Computed values

Crystal, Symmetry, Functional, Result
TiNi4Al3, "R-3m, No. 166", DFT (r2SCAN), volume per atom 12.1 Å3/atom
Al2CS, "P-3m1, No. 164", DFT (r2SCAN), volume per atom 15.9 Å3/atom
BaSrNiCu2, "Cmcm, No. 63", DFT (r2SCAN), mass density 5.39 g/cm³; signed distance to the hull of all other phases (positive above) 89 meV per atom; cohesive energy 3.21 eV atom⁻¹; density of states at the Fermi energy 0.56 per eV per atom
CuCoVO6, "P2_1, No. 4", DFT (r2SCAN), magnetic moment per atom 0.00 μB per atom
HfTaSi(201) surface, "Pnma, No. 62", DFT (r2SCAN), specific surface energy 2.69 J m⁻²
TeSO5, "P2_12_12_1, No. 19", r²SCAN+rVV10, volume per atom 13.1 Å3/atom
Sc2TiN3, "P4/nmm, No. 129", LAK, mass density 4.55 g/cm³; density of states at the Fermi energy 0.16 per eV per atom
PtTi5O12, "Pnc2, No. 30", r²SCAN+U, mass density 5.58 g/cm³; signed distance to the hull of all other phases (positive above) 12 meV per atom
Os3As2S4, "P2_1/c, No. 14", hybrid DFT (HSE06), theoretical band gap 0.58 eV
Li13InNb14O28, "R3, No. 146", HSE06 with spin-orbit coupling, HSE06 band gap reduction due to spin-orbit coupling 0.06 eV
Sn5Se6, "C2/m, No. 12", r²SCAN+rVV10, formation energy -0.42 eV atom⁻¹
ScAsO3(001) surface, "Pnma, No. 62", DFT (r2SCAN), specific surface energy 0.28 J m⁻²